* WMo5C3 (Cm), neutral Mo vacancy (site 4 of 5), 36-atom cell: r2SCAN+SOC N(E) within ~0.4 eV of E_F 0.476 states/eV per atom
* RhTe2Y6 (P31m), Cl_{Te}, 1 out of 6: DFT-PBEsol (remark: doubtful: this method may have relaxed the cell to another structure than the given one) N(E) within ~0.4 eV of E_F 1.007 states/eV per atom
* Au3Ba2GeSn4 (P-4m2), V_{Sn}^× (site 2 of 3), cell size N_atoms = 30: DFT (LDA) N(E) within ~0.4 eV of E_F 0.405 states/eV per atom
* CdS12Ta5 (P3), dopants far apart: rVV10 N(E) within ~0.4 eV of E_F 0.359 states/eV per atom
* AlO9Sr3Ti2 (P-3m1): r2SCAN+rVV10 N(E) within ~0.4 eV of E_F 0.367 states/eV per atom
* BiPd4SbSr2 (C2/c): vdW-DF-C09 N(E) within ~0.4 eV of E_F 0.442 states/eV per atom
* Ca2In8Sn (Cmmm), Pb_{In} (site 3 of 3), 1 out of 24: DFT (LDA) N(E) within ~0.4 eV of E_F 0.510 states/eV per atom
* Cu2RuSc4Zn (R-3m): r2SCAN+rVV10 N(E) within ~0.4 eV of E_F 0.625 states/eV per atom
* Fe4HfTa (F-43m), V_{Ta}^×, cell size N_atoms = 24: DFT-PBEsol N(E) within ~0.4 eV of E_F 1.022 states/eV per atom, spin polarization ratio near the Fermi energy -5.95 %, largest local spin magnetic moment μ_spin 1.734 μB
* Hf4SSe9Ta (P1), V_{Se}^× (site 8 of 9), cell size N_atoms = 30: r2SCAN+D3(BJ) N(E) within ~0.4 eV of E_F 0.157 states/eV per atom
* MnAu14Ge (Amm2): DFT-PBEsol N(E) within ~0.4 eV of E_F 0.377 states/eV per atom, spin polarization ratio near the Fermi energy -11.23 %, largest local spin magnetic moment μ_spin 4.028 μB
* Mg5Zn4Al4 (P-1), neutral Mg vacancy (4-fold site), 26-atom cell: DFT (r2SCAN) N(E) within ~0.4 eV of E_F 0.356 states/eV per atom
* B2GeLa3Rh9 (P-3m1): mBEEF N(E) within ~0.4 eV of E_F 0.543 states/eV per atom
* Ga9YZr2 (P4/mmm), V_{Zr}^×, cell size N_atoms = 24: DFT (LDA) (remark: doubtful) N(E) within ~0.4 eV of E_F 0.362 states/eV per atom
* Ir6ScSi4 (P-6m2): HSEsol N(E) within ~0.4 eV of E_F 0.216 states/eV per atom
* Al3AuSc2 (R-3m), Au_{Sc}^×, cell size N_atoms = 24: DFT (r2SCAN) N(E) within ~0.4 eV of E_F 0.594 states/eV per atom
* AgPdZr (P6_3/mmc), Zr_{Pd}^×, cell size N_atoms = 36: DFT-PBEsol N(E) within ~0.4 eV of E_F 0.722 states/eV per atom
* MnAl6 (Cmcm): DFT (r2SCAN) N(E) within ~0.4 eV of E_F 0.309 states/eV per atom
* Mo3V13 (Amm2), v_{Mo}^× (next to 3 Mo and 11 V), cell size N_atoms = 32: HSEsol N(E) within ~0.4 eV of E_F 0.980 states/eV per atom
* ordered Mo0.5W0.5Co2Ni (Cmmm): hybrid DFT (HSE06) N(E) within ~0.4 eV of E_F 0.579 states/eV per atom, Hill-averaged shear modulus G_H 138.7 GPa, isotropic Young's modulus in the Voigt–Reuss–Hill (VRH) scheme 359.5 GPa, maximum phonon frequency at Γ (simulation cell) 274.6 cm^-1, mixing energy relative to WCo2Ni and MoCo2Ni in the I4/mmm structure 0.128 meV atom⁻¹, ν_H 0.296
* Ta2WGe6 (C222), Ga substituting for Ge (next to 5 Ge, 2 Ta and 3 W), 1 in 24: DFT (r2SCAN) N(E) within ~0.4 eV of E_F 0.295 states/eV per atom
* Ta2Pd9Zn (P4/mmm), W substituting for Ta, 1 in 8: r2SCAN+SOC N(E) within ~0.4 eV of E_F 0.445 states/eV per atom
* Sr2Pt4PdGa3 (P-4m2), neutral Pt vacancy (site 1 of 3), 30-atom cell: DFT (r2SCAN) N(E) within ~0.4 eV of E_F 0.429 states/eV per atom
* Se4Ti3 (P6_3/m), N_{Se} (6-fold site), N doping level: 12.5%: DFT (LDA) N(E) within ~0.4 eV of E_F 0.588 states/eV per atom
* BiSSc2 (C2/m): DFT (LDA) N(E) within ~0.4 eV of E_F 0.533 states/eV per atom
* FeMnPt2 (Cmmm): DFT (LDA) N(E) within ~0.4 eV of E_F 1.133 states/eV per atom, spin polarization ratio near the Fermi energy -37.05 %, largest local spin magnetic moment μ_spin 3.595 μB
* CaNiSrZn (R3m), Zn_{Ni}^×, cell size N_atoms = 28: DFT-PBEsol N(E) within ~0.4 eV of E_F 0.698 states/eV per atom
* B20 AlPt: HSEsol N(E) within ~0.4 eV of E_F 0.172 states/eV per atom
* Ca4CuIr (C2/c): vdW-DF3-opt1 N(E) within ~0.4 eV of E_F 0.536 states/eV per atom
* Ba3Cu3Si2 (R-3m), H_{i}^×, cell size N_atoms = 32: BEEF-vdW N(E) within ~0.4 eV of E_F 0.392 states/eV per atom
* TaTi7Ru6Cu2 (Pmmm), middle pair: hybrid DFT (HSE06) N(E) within ~0.4 eV of E_F 0.359 states/eV per atom
* MoNTa (P4/nmm): vdW-DF3-opt2 N(E) within ~0.4 eV of E_F 0.281 states/eV per atom